Cd3ZnTe4 (I-42m) was studied in r2SCAN, where its mass per unit volume equals 5.67 g/cm^3, its energy above the convex hull of competing phases equals 4 meV per atom and its cohesive energy (E_coh) equals 2.28 eV atom⁻¹.
Within r²SCAN+rVV10, ordered Si2Te0.5S0.5 (P2/c) (without spin polarization) is found to have a mass per unit volume of 3.20 g/cm^3, a cohesive energy (E_coh) of 4.18 eV atom⁻¹ and a density of states at the Fermi level of 0.05 per eV per atom.